First-principles data

| crystal | symmetry | system | functional | remark | result |
|---|---|---|---|---|---|
| monoclinic HfO2 | - | lead on the hafnium site, charge +1, spin 1/2, about C1 symmetry, nucleus: Pb with 7 O at 2.10 to 2.35 Å, part of the defect, 2.35 Å from the atom with the most spin | HSE06 | - | net spin on the atom (in its Voronoi cell) -0.003 electrons; net s spin on the atom (in its PAW sphere) -0.001 electrons; net p spin on the atom (in its PAW sphere) -0.003 electrons; net d spin on the atom (in its PAW sphere) -0.001 electrons |
| a-InGaO (In:Ga = 1:5) | - | O atom (bonded to 2 In and 2 Ga; 3.36 Å from the defect) at an O vacancy holding one H (charge +1; as H on metal; the missing O was bonded to 1 In and 2 Ga; nearest metals Ga at 1.7 Å, In at 2.1 Å, Ga at 2.3 Å, Ga at 3.2 Å and Ga at 3.4 Å) | r²SCAN | not checked against measurements; a learned potential made the glass; without the cell's charged background, about 0.2 eV higher per unit of positive charge; with the core hole its sign may differ | initial-state O 1s binding-energy shift (relative to its element's mean in the defect-free film) 0.55 eV; initial-state O 1s binding-energy shift (relative to the same atom without the defect) -0.01 eV |
| PtAl2 | Fm-3m, No. 225 | vacancy-assisted gold migration, on Al's site, paired with a vacancy of Al | r²SCAN | - | Bader charge of Au (in the lowest state) -0.53 e; magnetic moment of Au (in the lowest state) 0 μB; relaxation volume (in the lowest state) -1.1 Å³; shortest Au-Pt distance (in the lowest state) 2.67 Å; shortest Au-Al distance (in the lowest state) 2.91 Å |
| Cu solute atom in the [001]-tilt Σ5 (310) symmetric grain boundary of bcc W | - | one solute atom per 0.79 nm² | GGA-PBEsol | the same calculation in r2SCAN missed its lab check | segregation energy from a substitutional site in bulk W (negative if bound) (most stable site) -0.71 eV |
| TiN(111), with a full layer of NH in the places of the next N | - | adsorbed atomic H, coverage 1.08 per nm² | r2SCAN on r2SCAN+rVV10 geometries | an idealized termination | work function with the adsorbate 2.32 eV |
| (101) surface of α-cristobalite SiO2 with 4.9 Q³ silanols/nm² | - | band of the antisymmetric C-H stretch of CH3 bonded to N (the higher in wavenumber of 2 such; 6 modes per cell) at the reacting site after the step Zr-O-H* + Hf(NMe2)4 → Zr-O-Hf(NMe2)3* + HNMe2 (earlier: ZrCl4 binds at O-H and loses Cl as HCl, then H2O replaces the grafted group's Cl with OH, releasing HCl (three times)), 1.6 nm² cell | rev-vdW-DF2 | such values missed their lab check in r2SCAN+rVV10; the product may have lower forms | harmonic wavenumber (intensity-weighted mean) 2981 cm-1 |
| polar orthorhombic (Pca21) Hf0.5Zr0.5O2 with Se on 3.12% of the anion sites | - | stress-free, one quasi-random Hf16Zr16O62Se2 cell, uniform polarization reversal through the tetragonal structure | r²SCAN | not checked against measurements; the tetragonal structure is distorted | switching barrier 85.6 meV per formula unit; energy of the reversed state relative to the start, with the dopants left in place 5.4 meV per formula unit; spontaneous polarization (half the charge switched along c) 59.7 μC/cm² |
| O diffusion along the coherent interface of W(001) with TiN(001) | - | matched at 1:1 surface cells, rotated by 0°, TiN strained by 5.9% and 5.9% | r²SCAN | this method missed its lab check; an idealized interface | energy of the substitutional O above the most stable state of O there 1.35 eV; energy of the interstitial O above the most stable state of O there 0.00 eV |
| Ti(CH3)Cl3* dissociation into Ti(CH3)Cl2* and Cl* on Al-terminated Al3Ti(110) with 17.1 preadsorbed H atoms per nm² | - | 1.4 nm² cell | optB88-vdW//rev-vdW-DF2 | the same calculation in rev-vdW-DF2 missed its lab check on clean surfaces' barriers; the search may have missed a lower arrangement of the layer; any barrier to entering the layer is left out | energy of the transition state relative to the gas-phase reactant -1.04 eV |
| H-terminated Ge(100)-(2×1) (one H per dimer atom) | - | etch step (*Ge)GeF3 + HF(g) + NH3(g) → *GeH + GeF4(g) + NH3(g) (HF breaking the last Ge-Ge back bond, with NH3 as the proton's relay; once the site has reacted with 2 HF), 1.28 nm² cell | HSE06-D3(BJ)//r2SCAN+rVV10 | not checked against measurements; may include the relief of strain in an etched pit | reaction energy (from the separated reactants to the separated products) 0.54 eV; reaction energy (from the separated reactants to the adsorbed products, before desorption) -0.06 eV; desorption energy of both gaseous products 0.59 eV |
| N on O's site near the interface of amorphous Al2O3 on amorphous InGa3Zn2O8 | - | 1.8 Å into the amorphous Al2O3 from interface 1, at a site bonded to 2 Al + 1 Ga | HSE06 | one site in one model; this method missed its lab check; includes rebonding | vertical level above valence band of amorphous InGa3Zn2O8 (charge 0 to +1) 0.15 eV; relaxation energy after the vertical transition (charge 0 to +1) 1.77 eV; mass-weighted displacement ΔQ between the charge states (+1/0) 7.1 amu^½ Å |
| bimolecular gas-phase abstraction step NH2 + Zn(C2H5)2 → NH3 + Zn(CH3CH)(C2H5) | - | - | ωB97M-V//ωB97X-D3(BJ) | this method missed its lab check on activation energies | activation enthalpy at 298 K (from separated reactants, doublet path) 20.8 kJ/mol |
| a-GaZnO (Ga:Zn = 2:1) | - | O atom (bonded to 2 Ga and 1 Zn; 3.93 Å from the defect) at interstitial H (charge -1; as a hydroxyl; nearest metals Ga at 2.3 Å, Zn at 2.4 Å, Ga at 2.5 Å, Ga at 2.5 Å and Zn at 2.7 Å) | r²SCAN | not checked against measurements; a learned potential made the glass; metals trap two of the electrons; includes a lasting rearrangement of the glass; without the cell's charged background, about 0.2 eV higher per unit of positive charge; with the core hole its sign may differ | initial-state O 1s binding-energy shift (relative to its element's mean in the defect-free film) -0.03 eV; initial-state O 1s binding-energy shift (relative to the same atom without the defect) 0.12 eV |
| a-InGaO (In:Ga = 1:2) | - | O atom (bonded to 1 In and 3 Ga; to 1 In and 2 Ga without the defect; 2.65 Å from the defect) at an O vacancy (charge +2; the missing O was bonded to 3 Ga; nearest metals Ga at 1.8 Å, Ga at 2.1 Å, Ga at 2.8 Å, In at 3.1 Å and Ga at 3.5 Å) | r²SCAN | such values missed their lab check; a learned potential made the glass; the sign means little, as η is near 1 | quadrupole coupling C_Q of ¹⁷O -1.88 MHz; field-gradient asymmetry η 0.97 |
| elementary step N2O* → NO* + N* over Mo(110) in the presence of 1.7 adsorbed PhEt molecules per nm² | - | 1.75 nm² cell, PhEt: ethylbenzene | harmonic transition-state theory on RPBE//rev-vdW-DF2 | the search may have missed a lower arrangement of the layer | log10 of the backward rate constant in s⁻¹ (300 °C, per site at unit coverages) -9.1; log10 of the reaction probability per collision from the gas (300 °C, if the layer doesn't block it) 0.0 |
| ferroelectric o-phase (Pca21) HfO2 (001) layer between two grounded Ti-terminated TiN (111) contacts | - | 8 cation planes thick, rock-salt TiN strained to fit the film, abrupt single-domain model, polarization counted from cubic fluorite, with 1 O added for each outermost cation at its top interface, polarized toward the top interface | LDA on r2SCAN+rVV10 geometries | not checked against measurements | shift of the top interface's electron barrier from the stoichiometric interface's -0.34 eV |